DFT results

formula & case & method & remark & vibrational frequency in the harmonic approximation [cm-1] \\
\hline
α-cristobalite SiO2(101) with 4.9 single silanols per nm² & band of the rock of CH3 bonded to N (mixed with the antisymmetric N-C stretch of CH3 bonded to N; the 2nd highest in wavenumber of 3 such; one mode per cell) at the reacting site before the step O-Hf(C5H5)(NMe2)(OH)* + H2O → O-Hf(C5H5)(OH)2* + HNMe2 (earlier: HfCp(NMe2)3 binds at O-H and loses NMe2 as HNMe2, then H2O replaces the grafted group's NMe2 with OH, releasing HNMe2), 1.6 nm² cell & PBEsol & such values missed their lab check in r2SCAN+rVV10 & 1106 \\